A surface Zr atom (bonded to 6 O, and to O of the adsorbate; 1.7 Å below the adsorbate-free surface's top heavy atom) beside intact adsorbed acetone on hydroxylated monoclinic ZrO2(-111), with 4.5 bridging OH per nm² (coverage 0.75 per nm²) was studied in r²SCAN ΔSCF on r²SCAN+rVV10 geometries (remark: its lab check passed, but had no case like this; its calibration, in a metal, may not carry over; a bond of the surface opens; less sure for a transition metal in a compound), where its Zr 3d5/2 binding energy (referenced to the vacuum level of the adsorbate-free surface, calibrated to one measured line) equals 185.98 eV.